Compound; Symmetry; System; Functional; Remark; Result
aluminum nitride (AlN); -; boron–silicon defect pair (B_Al–Si_Al), lowest formation energy configuration for each q; DFT-HSE06; "a charge isn't stable at this strain; not checked against measurements"; transition level above the valence band top at -2% biaxial strain in the (001) plane (0/-1) 5.372 eV
4H-SiC; P63mc; O on C's site, in its lowest form at each charge; DFT-HSE06; "a charge isn't stable at this strain; not checked against measurements"; transition level above the valence band top at -2% biaxial strain in the (001) plane (+2/+1) 2.183 eV